Q: What does a mean-field microkinetic model on optB88-vdW//rev-vdW-DF2 (worse than guessing on published processes) give for Ir grown on Ir(211) by thermal ALD from alternating exposures to (MeCp)Ir(cod) and O<sub>3</sub> (doses: 10 Pa for 2 s then 100 Pa for 10 s, with 5 s purges, cod: 1,5-cyclooctadiene) (remark: this model missed its lab check; every site acts as a step edge in the model; the precursor already loosens a ligand as it lands; the model has no sink for the precursor's carbon, so any that stays limits growth; crowding rests on a rough rule; saturation is unsure, as dense layers rebuild the surface; self-limited growth, with solid IrO2 favoured; the cycles swing, perhaps falsely, and their mean is taken)?
A: The net Ir growth per cycle (200 °C) is 0.41 atoms/nm².